First-principles data

Task: estimate the r2SCAN result for an In atom (with a share of the trapped electrons; neighbours O at 2.18, 2.21, 2.27, 2.35 and 2.41 Å; nearest metal Zn at 2.71 Å; 2.0 Å from the defect) at an O vacancy (charge 0; the missing O was bonded to 2 In and 3 Zn; nearest metals Zn at 1.7 Å, In at 2.0 Å, Zn at 2.2 Å, Zn at 2.6 Å and In at 2.6 Å) in amorphous In-Zn oxide (In:Zn = 1:1) (remark: a learned potential made the glass).
Answer: defect-induced increase in the s-electron population of the atom's sphere 0.11

Q: What does r2SCAN give for an In atom (with a share of the trapped electrons; neighbours O at 2.06, 2.13 and 2.32 Å; nearest metal In at 2.83 Å; 2.84 Å from the defect) at interstitial H (charge -1; as a hydroxyl; nearest metals Ga at 2.4 Å, Zn at 2.4 Å, Ga at 2.6 Å, In at 2.8 Å and Zn at 2.9 Å) in amorphous In-Ga-Zn oxide (In:Ga:Zn = 2:2:1) (remark: a learned potential made the glass; it may ionize in a larger cell; metals trap two of the electrons, and in HSE06 such forms are almost never as stable as charge +1)?
A: The defect-induced increase in the s-electron population of the atom's sphere is 0.19.

Task: estimate the r2SCAN result for a Zn atom (with a share of the trapped electrons; neighbours O at 1.88, 2.14 and 2.14 Å; nearest metal In at 2.60 Å; 3.89 Å from the defect) at an O vacancy holding one H (charge -1; as H on metal; the missing O was bonded to 1 In and 2 Ga; nearest metals Ga at 1.6 Å, In at 2.3 Å, Ga at 2.6 Å, Zn at 3.5 Å and Ga at 3.5 Å) in low-density amorphous InGaZnO₄ (5.53 g/cm³) (remark: a learned potential made the glass; metals trap two of the electrons, and in HSE06 such forms are almost never as stable as charge +1; includes a lasting rearrangement of the glass).
Answer: defect-induced increase in the s-electron population of the atom's sphere 0.08

Task: estimate the r2SCAN result for a Zn atom (with a share of the trapped electrons; neighbours O at 1.98, 1.99 and 2.04 Å; nearest metal Ga at 2.42 Å; 2.37 Å from the defect) at interstitial H (charge -1; as a hydroxyl; nearest metals Zn at 2.4 Å, Zn at 2.4 Å, Zn at 2.5 Å, In at 2.8 Å and In at 2.9 Å) in a-In–Ga–Zn–O with cation ratio In:Ga:Zn = 3:1:2 (remark: a learned potential made the glass; metals trap two of the electrons, and in HSE06 such forms are almost never as stable as charge +1).
Answer: defect-induced increase in the s-electron population of the atom's sphere 0.06

Q: What does r2SCAN give for an In atom (with a share of the trapped electrons; neighbours O at 2.08, 2.17, 2.18 and 2.22 Å; nearest metal Zn at 2.65 Å; 1.86 Å from the defect) at an O vacancy (charge 0; the missing O was bonded to 3 In and 1 Zn; nearest metals Zn at 1.8 Å, In at 1.9 Å, In at 2.1 Å, In at 2.2 Å and In at 3.6 Å) in a-In–Ga–Zn–O with cation ratio In:Ga:Zn = 2:1:1 (remark: a learned potential made the glass; includes a lasting rearrangement of the glass)?
A: The defect-induced increase in the s-electron population of the atom's sphere is 0.09.

Q: What does r2SCAN give for an In atom (with a share of the trapped electrons; neighbours O at 2.07, 2.15, 2.41 and 2.58 Å; nearest metal Ga at 2.64 Å; 1.35 Å from the defect) at an O vacancy (charge 0; the missing O was bonded to 3 In and 1 Ga; nearest metals In at 1.3 Å, Ga at 2.0 Å, In at 2.4 Å, In at 2.5 Å and Zn at 3.1 Å) in a-In–Ga–Zn–O with cation ratio In:Ga:Zn = 1:2:1 (remark: a learned potential made the glass)?
A: The defect-induced increase in the s-electron population of the atom's sphere is 0.18.

Q: What does r2SCAN give for a Zn atom (with a share of the trapped electrons; neighbours O at 1.92, 2.03 and 2.11 Å; nearest metal In at 2.56 Å; 1.76 Å from the defect) at an O vacancy holding one H (charge -1; as H on metal; the missing O was bonded to 2 In and 2 Zn; nearest metals Zn at 1.8 Å, In at 2.0 Å, Zn at 2.3 Å, In at 2.7 Å and In at 3.7 Å) in a-In–Ga–Zn–O with cation ratio In:Ga:Zn = 5:1:6 (remark: a learned potential made the glass; it may ionize in a larger cell; metals trap two of the electrons, and in HSE06 such forms are almost never as stable as charge +1)?
A: The defect-induced increase in the s-electron population of the atom's sphere is 0.08.

Task: estimate the r2SCAN result for an In atom (with a share of the trapped electrons; neighbours O at 2.12, 2.14, 2.16 and 2.27 Å; nearest metal In at 2.86 Å; 4.28 Å from the defect) at interstitial H (charge -1; as a hydroxyl; nearest metals Ga at 2.4 Å, Ga at 2.5 Å, In at 2.7 Å, Ga at 2.8 Å and In at 3.0 Å) in amorphous In-Ga oxide (In:Ga = 3:1) (remark: a learned potential made the glass; it may ionize in a larger cell; metals trap two of the electrons, and in HSE06 such forms are almost never as stable as charge +1; includes a lasting rearrangement of the glass).
Answer: defect-induced increase in the s-electron population of the atom's sphere 0.08

Task: estimate the r2SCAN result for an In atom (with a share of the trapped electrons; neighbours O at 2.14, 2.16 and 2.17 Å; nearest metal Ga at 2.67 Å; 3.5 Å from the defect) at interstitial H (charge -1; as a hydroxyl; nearest metals Ga at 2.4 Å, Ga at 2.5 Å, In at 2.7 Å, In at 2.7 Å and Ga at 2.7 Å) in a-InGaO (In:Ga = 1:1) (remark: a learned potential made the glass; metals trap two of the electrons, and in HSE06 such forms are almost never as stable as charge +1; includes a lasting rearrangement of the glass).
Answer: defect-induced increase in the s-electron population of the atom's sphere 0.20

Q: What does r2SCAN give for an In atom (with a share of the trapped electrons; neighbours O at 2.12, 2.16, 2.22 and 2.35 Å; nearest metal In at 2.86 Å; 1.89 Å from the defect) at an O vacancy (charge 0; the missing O was bonded to 3 In; nearest metals In at 1.5 Å, In at 1.9 Å, In at 2.9 Å, In at 3.5 Å and In at 3.7 Å) in a-In–Ga–Zn–O with cation ratio In:Ga:Zn = 4:1:1 (remark: a learned potential made the glass; the structure isn't a minimum in HSE06)?
A: The defect-induced increase in the s-electron population of the atom's sphere is 0.10.

Task: estimate the r2SCAN result for an In atom (with a share of the trapped electrons; neighbours O at 2.15, 2.19, 2.19 and 2.19 Å; nearest metal Zn at 2.76 Å; 1.76 Å from the defect) at an O vacancy (charge 0; the missing O was bonded to 1 In, 1 Ga and 1 Zn; nearest metals Zn at 1.7 Å, In at 1.8 Å, Ga at 2.4 Å, Zn at 2.9 Å and In at 3.2 Å) in a-In–Ga–Zn–O with cation ratio In:Ga:Zn = 2:1:2 (remark: a learned potential made the glass).
Answer: defect-induced increase in the s-electron population of the atom's sphere 0.07

Q: What does r2SCAN give for an In atom (with a share of the trapped electrons; neighbours O at 2.21, 2.25, 2.33 and 2.35 Å; nearest metal Ga at 3.17 Å; 1.75 Å from the defect) at an O vacancy (charge 0; the missing O was bonded to 2 In and 1 Ga; nearest metals In at 1.8 Å, In at 2.3 Å, Ga at 2.6 Å, Ga at 3.0 Å and Ga at 3.3 Å) in a-In–Ga–Zn–O with cation ratio In:Ga:Zn = 3:2:1 (remark: a learned potential made the glass; it may ionize in a larger cell)?
A: The defect-induced increase in the s-electron population of the atom's sphere is 0.21.